{"compound": "niobium vanadium oxide (Nb₂VO₆)", "space_group": "P4₂/mnm, No. 136", "method": "r2SCAN+U", "field gradient Vzz (Nb) [×10²¹ V/m²]": -1.78, "field gradient's asymmetry (Nb)": 0.34, "quadrupole coupling size (Nb) [MHz]": 13.8, "highest NQR line (Nb) [MHz]": 2.27, "field gradient Vzz (V) [×10²¹ V/m²]": -0.60, "field gradient's asymmetry (V)": 0.72}
{"compound": "Y₅Pd₂Al intermetallic", "space_group": "I4/mcm, No. 140", "method": "DFT-r2SCAN", "field gradient Vzz (Pd) [×10²¹ V/m²]": -6.39, "field gradient's asymmetry (Pd)": 0.19, "quadrupole coupling size (Pd) [MHz]": 102, "highest NQR line (Pd) [MHz]": 30.4, "field gradient Vzz (Al) [×10²¹ V/m²]": -0.46, "field gradient's asymmetry (Al)": 0.00}
{"compound": "InGa5As4", "space_group": "R3m", "method": "r2SCAN+rVV10", "field gradient Vzz (In) [×10²¹ V/m²]": -29.0, "field gradient's asymmetry (In)": 0.00, "quadrupole coupling size (In) [MHz]": 542, "highest NQR line (In) [MHz]": 90.3}
{"compound": "Cs₅AsS₄Br₂", "space_group": "Amm2, No. 38", "method": "r2SCAN+rVV10", "field gradient Vzz (As) [×10²¹ V/m²]": -0.62, "field gradient's asymmetry (As)": 0.93, "quadrupole coupling size (As) [MHz]": 4.68, "highest NQR line (As) [MHz]": 2.66, "field gradient Vzz (Br) [×10²¹ V/m²]": -3.84, "field gradient's asymmetry (Br)": 0.11}
{"compound": "sodium cadmium tin sulfide (Na₂CdSnS₄)", "space_group": "I-4, No. 82", "method": "r2SCAN+rVV10", "field gradient Vzz (Cd) [×10²¹ V/m²]": 5.69, "field gradient's asymmetry (Cd)": 0.00, "field gradient Vzz (Sn) [×10²¹ V/m²]": 5.68, "field gradient's asymmetry (Sn)": 0.00, "field gradient Vzz (S) [×10²¹ V/m²]": 12.6, "field gradient's asymmetry (S)": 0.55}
{"compound": "Rb3TcH8", "space_group": "I-42m", "method": "DFT-r2SCAN", "field gradient Vzz (Tc) [×10²¹ V/m²]": 9.69, "field gradient's asymmetry (Tc)": 0.00, "quadrupole coupling size (Tc) [MHz]": 30.2, "highest NQR line (Tc) [MHz]": 5.04}
{"compound": "K₃Ac(PO₄)₂", "space_group": "P2₁/m, No. 11", "method": "DFT-r2SCAN", "field gradient Vzz (Ac) [×10²¹ V/m²]": -24.8, "field gradient's asymmetry (Ac)": 0.90}
{"compound": "Rb2PbF4", "space_group": "Pbam", "method": "DFT-r2SCAN", "field gradient Vzz (Rb) [×10²¹ V/m²]": -3.58, "field gradient's asymmetry (Rb)": 0.88, "quadrupole coupling size (Rb) [MHz]": 11.5, "highest NQR line (Rb) [MHz]": 6.47, "field gradient Vzz (Pb) [×10²¹ V/m²]": 16.6, "field gradient's asymmetry (Pb)": 0.61}
{"compound": "C₂H₈Ag₂ClN₅O₃S₂", "space_group": "P-1, No. 2", "method": "r2SCAN+rVV10", "field gradient Vzz (Cl) [×10²¹ V/m²]": 5.75, "field gradient's asymmetry (Cl)": 0.35, "quadrupole coupling size (Cl) [MHz]": 11.4, "highest NQR line (Cl) [MHz]": 5.80}
{"compound": "YSc₂Al₂ intermetallic", "space_group": "Cmcm, No. 63", "method": "DFT-r2SCAN", "field gradient Vzz (Y) [×10²¹ V/m²]": 2.44, "field gradient's asymmetry (Y)": 0.15}
{"compound": "CuSiP₂", "space_group": "I-42d, No. 122", "method": "DFT-r2SCAN", "field gradient Vzz (P) [×10²¹ V/m²]": 3.96, "field gradient's asymmetry (P)": 0.84}
{"compound": "barium tin arsenide (Ba₂SnAs₂)", "space_group": "P4/mbm, No. 127", "method": "r2SCAN+rVV10", "field gradient Vzz (Ba) [×10²¹ V/m²]": -4.08, "field gradient's asymmetry (Ba)": 0.75, "quadrupole coupling size (Ba) [MHz]": 23.3, "highest NQR line (Ba) [MHz]": 12.7, "field gradient Vzz (Sn) [×10²¹ V/m²]": -37.8, "field gradient's asymmetry (Sn)": 0.00}